Compound, Space group, System, Method, Remark, Result, experiment
AgSn5Sb4, I4/mmm, "(100) face, slab thickness = 9.0 Å", DFT-r2SCAN, -, theoretical band-gap energy 0.00 eV, -
MgY2Rh3, P-3m1, -, DFT-r2SCAN, -, N(E) within ~0.4 eV of E_F 0.335 states/eV per atom, -
MgCd3Sc6Ag2, I4mm, -, MACE-MPA-0 (machine-learned potential), -, ΔH_f -0.25 eV atom⁻¹, -
Ta3Si, P1, "titanium-on-tantalum substitution (Ti_Ta) (4-fold site), 1-in-24 replacement", DFT-r2SCAN, -, substitutional energy -0.29 eV, -
protactinium tetrachloride (PaCl4), I4_1/amd, "(001) face, slab thickness = 7.5 Å", DFT-PBEsol, -, average nearest-neighbor distance 2.628 angstrom; slab thickness between the outermost nuclei 6.230 angstrom; smallest interatomic separation 2.504 angstrom, -
YFePdSi2, I-4m2, "(100) surface, 5.9 Å film", DFT-PBEsol, doubtful, average nearest-neighbor distance 2.454 angstrom; slab thickness between the outermost nuclei 4.287 angstrom; smallest interatomic separation 2.295 angstrom, -
Ir6Zn3AlGa2, Cmmm, -, DFT-PBEsol, -, V/N 13.5 Å³ per atom, -
Cr2AuSe4, Fd-3m, -, DFT-PBEsol, -, B_0 87 GPa, -
titanium orthosilicate (TiSiO4), F-43m, "neutral interstitial lithium (Li_i), 24-site supercell, all Δμ = 0 relative to the elemental phases", DFT-r2SCAN, -, ΔE_f 1.09 eV, -
CrSeBr, Pmmn, "sheet, 2 layers", DFT (LDA), -, energy of cleavage 0.16 J m-2, -
WMoGeSi3, P4/mmm, "neutral silicon vacancy (V_Si) (next to 1 Ge, 4 Mo, 4 Si and 1 W), 48-site supercell, all Δμ = 0 relative to the elemental phases", DFT-HSE06, doubtful: it includes the strain energy of another functional's geometry, ΔE_f 3.31 eV, -
Ti2TaMn, P4/mmm, "Zr substituting for Ti, 1 in 16", DFT-HSE06, -, substitutional energy 0.67 eV, -
chalcopyrite copper aluminum ditelluride, -, "hafnium-on-aluminum substitution (Hf_Al), 10% Hf doping", DFT-HSE06, -, theoretical largest energy gap near the Fermi level 1.151 eV; theoretical HOMO-LUMO gap 1.151 eV; total magnetic moment per cell 1 Bohr magnetons; largest single-site spin moment (m_max) 0.571 Bohr magnetons, undoped CuAlTe2 (I-42d): band gap 2.06 eV (approximate)
Zr2NiAsP, P63/mmc, "(11-20) surface, 5.7 Å film", DFT-PBEsol, -, N(E) within ~0.2 eV of E_F 0.679 states/eV per atom, -
Al4Zr2C5, R-3m, "La substituting for Zr, 1 in 8", DFT-r2SCAN, -, substitutional energy 3.88 eV, -
MgCd4S5, R3m, "(11-20) face, slab thickness = 8.2 Å", DFT-HSE06, -, theoretical band-gap energy 2.92 eV, -
Au5Zn2, C2/c, -, DFT-HSE06, -, theoretical band-gap energy 0.00 eV, -
Cu5Sb, -, "(010) thin film, t ≈ 8 Å, outermost Sb atoms replaced with As", DFT-r2SCAN, -, WF 4.50 eV, -
In3Ga2AlSb6, Pmm2, "sulfur-on-antimony substitution (S_Sb) (site 5 of 6), 1-in-12 replacement", SG4, -, theoretical HOMO-LUMO gap 0.000 eV, -
Ta2NiAl3, R-3m, "silver-on-nickel substitution (Ag_Ni), 1-in-4 replacement", TASK, -, N(E) within ~0.4 eV of E_F 0.407 states/eV per atom, -
InAlPSb, P2_1/m, -, PET-OMAD-S (machine-learned potential), without LO-TO splitting, highest optical phonon frequency at Γ 365 cm^-1, -
Ta2V4FeIr, Pm, -, DFT-PBEsol, -, V/N 14.0 Å³ per atom, -
Zr6B2CS3, P-1, "neutral carbon antisite on the boron site (C_B), 36-site supercell, all Δμ = 0 relative to the elemental phases", DFT-HSE06, doubtful: it includes the strain energy of another functional's geometry, ΔE_f -0.47 eV, -
La3Ta2N6, I4/mmm, "(101) face, slab thickness = 4.0 Å", DFT-PBEsol, -, WF 2.26 eV, -